tetragonal LaPtSiSn2 [I4mm]; HISS; lowest ω_opt(Γ) (< 0 if imaginary) 72.56 1/cm
tetragonal Ca2LaMg3 [P4/mmm]; r2SCAN+rVV10; calculated bandgap energy 0.00 eV